DFT results

PBEsol predicts that NbMoO5 [Amm2] has a lattice parameter along the a axis of 3.795 Å, a lattice constant b of 3.831 Å, a c-axis lattice parameter of 12.88 Å, a mass density of 4.770 g/cm³, an average nearest-neighbor distance ⟨dNN⟩ of 1.896 Å and a shortest bond length from Nb to its first coordination sphere of 1.818 Å.

PET-MAD-S 1.6 (machine-learned potential) predicts that GaAlSb₂ [Cm] (Cm atomic arrangement with 39% mixed pairs) has an E_f of -0.25 eV per atom.

PBEsol predicts that H₃AlO₃ [P2₁2₁2₁] (-1% biaxial strain parallel to (001)) has a calculated band gap of 5.74 eV.

PBE gives PtCuAl2 [Cm] an E_f of -0.59 eV per atom.

MACE-MPA-0+D3(BJ) (machine-learned potential) gives GeSi₃O₈ [C2] an E_f of -2.69 eV per atom.

rigid-ion Morse (force field) gives MgZnO₂ [P4/mmm] (-0.75% biaxial strain parallel to (001)) a strain energy of 1.106 meV per atom and an avg. in-plane stress (+ = tension) of -2.626 GPa.

PBEsol gives KMgP [P4/nmm] (remark: doubtful) a direction-averaged hole mass mh (harmonic mean) of 0.734 m0.

MACE-MPA-0 (machine-learned potential) gives YIn₃N₄ [R3̄m] (remark: without LO-TO splitting) a highest optical phonon frequency at Γ of 495 1/cm.

PBE gives Co₃CuTe₄ [P2/m] an average volume per atom of 18.5 A^3/atom.

Measurements on unstrained MoB2 (phase not stated) find a Debye temperature of 534 K (calorimetric, low-temperature heat capacity). PBEsol predicts that MoB2 [P6/mmm] (on the lattice of VB2) has a Debye temperature (elastic) of 893.9 K.

PBE gives NiCo₂As₂Cl₂ [Cm] an E_f of -0.09 eV per atom.

MS2 gives Zr₂InBiTe₂ [P4̄m2] (remark: doubtful) an electronic DOS in a window of about ±0.2 eV centered on the Fermi energy of 0.222 states/eV per atom.